Simulation summary

- intermetallic TiNbMo2 [Imm2, No. 44], (010) surface, 4.4 Å slab: DFT (PBE) electron work function 4.35 eV
- Mg2CdZn2O5 [R3m], neutral O vacancy (site 2 of 5), 30-atom cell: DFT (PBEsol) mean outward displacement of first-shell atoms from the defect site -0.049 Å, largest atomic shift in the host crystal 0.274 Å
- W3MoTe8 (tungsten molybdenum telluride) [P-6m2, No. 187], neutral Te vacancy defect (VTe) (site 3 of 4), 36-atom supercell: rev-vdW-DF2 mean outward displacement of first-shell atoms from the defect site -0.236 Å, largest atomic shift in the host crystal 0.271 Å
- willemite-II Si3N4 [I-43d], In substituting for Si, 8.33% In: DFT (PBEsol) cell parameter a 6.555 Å, average distance from the dopant site to its 4 nearest neighbors 2.065 Å, lattice volume change on a per-atom basis 4.607 %
- HfSn2GeO8 [Pmmm]: DFT (PBE) electron effective mass 0.24 m₀
- intermetallic Au2CuSn3 [P-3m1, No. 164], As replacing Sn (AsSn) (site 1 of 3), sublattice concentration 1/18: r2SCAN meta-GGA N(E) within ~0.4 eV of E_F 0.328 states/eV per atom
- Ni12AlGeSi2 [I4/mmm, No. 139]: DFT (PBE) (remark: doubtful) N(E) within ~0.4 eV of E_F 0.648 states/eV per atom
- SiGe3 [P3m1, No. 156]: Tersoff (force field) ΔE_mix vs. P63/mmc Si and P63/mmc Ge 6.955 meV/atom
- Li3Cl2I [I4/mmm]: DFT (PBEsol) cell parameter a 3.883 Å, lattice constant c 15.96 Å, ρ 3.017 g/cm3, mean nearest-neighbor separation 2.508 Å, shortest interatomic distance 2.394 Å
- BiTaS2Se2 [Cm, No. 8], two-dimensional crystal, 1-layer: PBE+D3(BJ) N(E) within ~0.2 eV of E_F 0.221 states/eV per atom
- BAs, Ge replacing B (GeB) in a sheet, sublattice concentration 1/16: HSEsol total spin moment m_s of the cell 1 μ_B, largest on-site spin moment 0.130 μ_B
- Al2CTe [R3m, No. 160]: HSE06 hybrid DFT theoretical electronic band gap 0.50 eV
- Mo, (001) surface slab, roughly 8 Å in thickness, outermost Mo sites occupied by Nb: DFT (PBE) electron work function 3.86 eV
- Na3Cl2Br [I4/mmm, No. 139], (110) surface, 11.4 Å slab: PBE0@PBE E_vac − E_VBM 7.84 eV
- NbNiSi (niobium nickel silicide) [P42/mmc, No. 131]: MACE-MPA-0 (machine-learned potential) formation energy -0.08 eV/atom
- Li2Zn2AsP [P-4m2]: DFT (PBE) average volume per atom 17.1 Å³/atom
- chalcopyrite AgInSe2, (110) surface, 4.3 Å slab: r2SCAN meta-GGA mean nearest-neighbor separation 2.541 Å, height difference between the highest and lowest nuclei in the film 3.200 Å, shortest interatomic distance 2.536 Å
- SiGe [P1, No. 1], neutral antisite Si on the Ge sublattice (SiGe) (site 1 of 5), supercell size: 30 atoms, chemical potential limit: Si-rich: r2SCAN meta-GGA (remark: doubtful: it includes the strain energy of another functional's geometry) E_form 0.02 eV
- 1T-VTe2: rev-vdW-DF2 theoretical electronic band gap 0.00 eV
- Ca2SnPCl3 [P4/mmm, No. 123], neutral Cl vacancy defect (VCl) (next to 2 Ca and 2 Sn), 28-atom supercell: DFT (PBE) N(E) within ~0.4 eV of E_F 0.124 states/eV per atom
- Sn2BiSb3Te8 [Pm], sheet, 1 layer: DFT-LDA theoretical min. direct gap 0.793 eV
- YScAl2N4 (yttrium scandium aluminum nitride) [Pmmm, No. 47]: DFT-LDA average volume per atom 10.7 Å³/atom
- intermetallic LuAl3 [P63/mmc, No. 194], (0001) surface, 9.2 Å slab: LDA (VWN) N(E) within ~0.2 eV of E_F 0.685 states/eV per atom
- TaNb5S4O4 [Pm, No. 6]: SevenNet-l3i5 (machine-learned potential) average volume per atom 17.6 Å³/atom